First-principles data

Ge3≡Ge• dangling bond near the GeO₂/Ge(001) interface, 1.5 Å into the Ge from interface 2, total charge 0, reaction: Ge• + NH3 → Ge-NH2 + H by LC-ωPBE (remark: one path at one site in one model; the bonds that change differ from those named; the released atom ends up bonded, not free; an end point may not be fully relaxed; may include a change elsewhere in the stack; not checked against measurements) -> energy change from the isolated neutral dangling bond and gaseous NH₃ to the initial state 0.35 eV, relative energy of the transition state (zero: separated neutral dangling bond and NH₃ gas molecule) 1.29 eV, EFS − E(DB⁰) − E(NH₃, gas) -0.23 eV